Calculated properties

r2SCAN+rVV10 predicts that a 2D form of orthorhombic Br1 Co1 Se1 [#59] (number of layers: 1) has a mean density of states in a window of roughly ±0.2 eV centred on EF of 0.223 states/eV per atom and a maximum site-projected spin moment of 0.199 μB.

DFT (r2SCAN) predicts that the (11-20) surface of SrCuBi [P-6m2] (18.2 Å film) has a mean density of states in a window of roughly ±0.2 eV centred on EF of 0.160 states/eV per atom.

DFT (PBEsol) predicts that CoAg3Cu2 [P3m1] has a mean density of states in a window of roughly ±0.2 eV centred on EF of 0.567 states/eV per atom, a spin polarisation in the vicinity of the Fermi level of -48.70 %, a modulus of rigidity (Hill average) of 46.33 GPa, a modulus of elasticity (Hill average) of 125.6 GPa, a stiffness matrix element C11 of 230.7 GPa and a stiffness matrix element C12 of 119.4 GPa.

DFT (r2SCAN) predicts that the (110) surface plane of orthorhombic Pt2 Sc1 Si1 [#63] (slab thickness = 6.9 Å) has a mean density of states in a window of roughly ±0.2 eV centred on EF of 0.533 states/eV per atom.

DFT (r2SCAN) gives rhombohedral Ag2 Al4 Ga1 [#166] (remark: doubtful) a mean density of states in a window of roughly ±0.2 eV centred on EF of 0.297 states/eV per atom.

DFT (PBEsol) gives hexagonal C1 Nb1 Sn1 V1 [#187] a mean density of states in a window of roughly ±0.2 eV centred on EF of 0.569 states/eV per atom, a modulus of rigidity (Hill average) of 89.52 GPa, a modulus of elasticity (Hill average) of 228.9 GPa, a stiffness matrix element C11 of 281.0 GPa, a stiffness matrix element C12 of 110.9 GPa and a stiffness matrix element C13 of 122.2 GPa.

DFT (LDA) predicts that the (110) surface plane of CsCl-type YAl (slab thickness = 10.1 Å) has a mean density of states in a window of roughly ±0.2 eV centred on EF of 0.627 states/eV per atom.

r2SCAN+rVV10 predicts that a (110)-oriented slab of Nb1 O1 (film thickness ~10 Å) has a mean density of states in a window of roughly ±0.2 eV centred on EF of 0.554 states/eV per atom.

optPBE-vdW predicts that the (110) surface plane of tetragonal Al3 Mn1 Ni2 [#123] (slab thickness = 7.9 Å) has a mean density of states in a window of roughly ±0.2 eV centred on EF of 0.496 states/eV per atom, a spin polarisation in the vicinity of the Fermi level of -5.98 % and a maximum site-projected spin moment of 2.924 μB.

DFT (PBEsol) gives tetragonal Ba1 Bi2 Zn2 [#139] a mean density of states in a window of roughly ±0.2 eV centred on EF of 0.272 states/eV per atom.

DFT (r2SCAN) gives orthorhombic Cr1 O4 Ru1 [#65] (remark: doubtful) a mean density of states in a window of roughly ±0.2 eV centred on EF of 0.564 states/eV per atom and a spin polarisation in the vicinity of the Fermi level of -22.29 %.

DFT (r2SCAN) predicts that trigonal Ag1 Ga1 Zn1 [#156] has a mean density of states in a window of roughly ±0.2 eV centred on EF of 0.300 states/eV per atom and a mean magnitude of the group velocity on the Fermi surface of 10.74 10⁵ m/s.

r2SCAN+D3(BJ) predicts that the (100) surface of CaAg2Zn2 [I4/mmm] (8.3 Å film) (remark: doubtful) has a mean density of states in a window of roughly ±0.2 eV centred on EF of 0.451 states/eV per atom.

DFT (PBEsol) predicts that Ti6PtGe2 [P-62m] has a mean density of states in a window of roughly ±0.2 eV centred on EF of 0.911 states/eV per atom, a modulus of rigidity (Hill average) of 69.57 GPa, a modulus of elasticity (Hill average) of 180.4 GPa, a stiffness matrix element C11 of 248.1 GPa, a stiffness matrix element C12 of 102.8 GPa and a stiffness matrix element C13 of 117.4 GPa.

DFT (LDA) gives the (100) surface of LaSc2Ga2 [I4/mmm] (6.6 Å film) a mean density of states in a window of roughly ±0.2 eV centred on EF of 1.512 states/eV per atom.

DFT (PBEsol) predicts that the (100) surface plane of monoclinic Mo3 Ti4 [#12] (slab thickness = 9.5 Å) has a mean density of states in a window of roughly ±0.2 eV centred on EF of 1.301 states/eV per atom.